Computed values

| Formula | Symmetry | System | Functional | Remark | Substitution energy [eV] |
|---|---|---|---|---|---|
| LuO4V | C2/c, monoclinic | Ir_V, substitution level 1/4 | DFT-PBEsol | - | 7.86 |
| Se3Ta | P21/m, monoclinic | Au_Ta (site 1 of 2), substitution level 1/12 | r2SCAN+SOC | doubtful: it includes the strain energy of another functional's geometry | 4.82 |
| MoNb3TaW3 | R3m, rhombohedral | Hf_Ta, substitution level 1/4 | DFT-PBEsol | - | 0.50 |
| Cd2Hg2MgS5 | I-4m2, tetragonal | Sb_Mg, substitution level 1/5 | DFT-r2SCAN | - | 4.61 |
| AuLaO3 | P21/m, monoclinic | Co_Au, substitution level 1/6 | DFT-PBEsol | - | -1.20 |
| BaO8S2V | R-3, rhombohedral | Cr_V, substitution level 1/4 | r2SCAN+rVV10 | - | 1.26 |
| N4Nb2TiZr | P3m1, trigonal | S_N (next to 3 Nb and 3 Ti), substitution level 1/16 | DFT-PBEsol | - | 2.36 |
| AlPt7 | Fm-3m, cubic | Ge_Al, substitution level 1/4 | r2SCAN+SOC | - | 1.71 |
| Nb2Pd | Fmmm | Ti substituting for Nb, 1 in 18 | PET-OMat-S (machine-learned potential) | - | -0.24 |
| Nb4O5 | P42/nmc, tetragonal | F_O (site 1 of 2), substitution level 1/20 | DFT-r2SCAN | - | -0.19 |
| 2H-SnS2 | P-3m1 | Pt substituting for Sn, 1 in 9 | r2SCAN+rVV10 | - | 0.02 |
| Bi10Se3 | R-3m, rhombohedral | Cl_Se (3-fold site), substitution level 1/12 | r2SCAN+D3(BJ) | - | -0.16 |